Within SevenNet-l3i5 (machine-learned potential), triclinic FeZnP2O7 in P1 is found to have a lowest optical phonon frequency at Γ (imaginary shown as negative) of 71.27 cm⁻¹.
1T-HfSe2 in P-3m1 (-1.6% uniaxial strain along [1-100]) was studied in rVV10, where its lowest optical phonon frequency at Γ (imaginary shown as negative) equals 81.69 cm⁻¹.
tetragonal InSr2O3H in I4mm was studied in GGA-PBEsol, where its lowest optical phonon frequency at Γ (imaginary shown as negative) equals -74.27 cm⁻¹, its orientationally averaged electronic relative permittivity εr,∞ equals 4.197, its static refractive index n(0) averaged over directions equals 2.049 and its refractive index difference ne − no equals 0.017.
Within SevenNet-0 (machine-learned potential), monoclinic InScRbCsO4 in P2/m is found to have a lowest optical phonon frequency at Γ (imaginary shown as negative) of 48.04 cm⁻¹.
orthorhombic SnInAg in Ima2 was studied in r²SCAN, where its lowest optical phonon frequency at Γ (imaginary shown as negative) equals 35.27 cm⁻¹.
Within GGA-PBEsol, Pt3Au2 in P-3m1 (+3% biaxial strain in the (11-20) plane) is found to have a lowest optical phonon frequency at Γ (imaginary shown as negative) of 15.90 cm⁻¹.
Ta3Pd2 in I4/mmm was studied in GGA-PBEsol, where its lowest optical phonon frequency at Γ (imaginary shown as negative) equals 102.2 cm⁻¹.
Within SevenNet-0 (machine-learned potential), rhombohedral GeSi11C2 in R3m (-0.8% uniaxial strain along [0001]) is found to have a lowest optical phonon frequency at Γ (imaginary shown as negative) of 52.58 cm⁻¹.
YScNi2Al4 in Amm2 was studied in MACE-MPA-0 (machine-learned potential), where its lowest optical phonon frequency at Γ (imaginary shown as negative) equals 125.7 cm⁻¹.
Within PET-MAD-S 1.6 (machine-learned potential), monoclinic AgCsF5 in C2/m is found to have a lowest optical phonon frequency at Γ (imaginary shown as negative) of 58.20 cm⁻¹.
Within r²SCAN, tetragonal Hg3CdTe4 in P-4m2 is found to have a lowest optical phonon frequency at Γ (imaginary shown as negative) of 17.13 cm⁻¹.
Within MACE-MPA-0 (machine-learned potential), monoclinic SnBa4SiO8 in Pm is found to have a lowest optical phonon frequency at Γ (imaginary shown as negative) of -31.50 cm⁻¹.